Formula, Case, Functional, Remark, ZPE correction to E_a [eV], Kinetic prefactor (300 °C) [s⁻¹]
inward diffusive transport of nitrogen at the stepped (10-15)-oriented Ru surface, "θ_N = 9.9 nm⁻² (10 atoms/cell), least-bound adatom, IS: lowest on-surface minimum, FS: lowest subsurface minimum at depth ≤ 2.15 Å, rest of the adlayer still adsorbed", rev-vdW-DF2, "not checked against measurements; metastable, as a structure with two adatoms bonded lies lower; rough, as the saddle is mainly a motion of other atoms; the saddle leads to a state with another adatom moved", -0.02, 7.5e+12